Calculated properties

Task: estimate the SevenNet-0 (machine-learned potential) result for Li2SiS3 in Cc.
Answer: elastic-constant Debye temperature T_D 308.2 K

Task: estimate the DFT (PBEsol) result for Zr4SiGe in P4/nbm (1 + 1 superlattice).
Answer: elastic-constant Debye temperature T_D 449.9 K

Task: estimate the DFT (PBEsol) result for RbCs2Cu3P2 in R-3m.
Answer: elastic-constant Debye temperature T_D 130.2 K

Q: What does MACE-MPA-0 (machine-learned potential) give for MnIr5 in Cmmm?
A: The elastic-constant Debye temperature T_D is 429.1 K.